## rutile-type ZnF2, +1.5% [001] uniaxial strain
LDA results
conduction-band effective mass: 0.42 mₑ

## YInGa2O6 (R3), on the lattice of ScInGa2O6
PBEsol results
lowest optical phonon frequency at Γ (imaginary shown as negative): 139.7 cm-1
direction-averaged optical dielectric constant: 4.393
static refractive index n(0) averaged over directions: 2.096
birefringence n∥ − n⊥ relative to the optic axis: -0.063